DFT results

Within vdW-DF2, distorted cubic TaN(100), bare, with adsorbed Cl2 (coverage 0.65 per nm², reacted: split into 2 × Cl (on Ta), 1 Cl-Cl bond opened) (remark: the thin slab distorts; the surface is metastable, as it has a lower form) is found to have a d_min(Cl_ads-Ta_surf) of 2.38 Å.